DFT results

Sn₂Pb₃MgSe₆ [P3m1, No. 156] | DFT-r2SCAN | calculated direct band gap: 0.303 eV
ordered Ge₁.₅SnSi₀.₅N₄ [Pm, No. 6] | DFT-r2SCAN | calculated direct band gap: 1.878 eV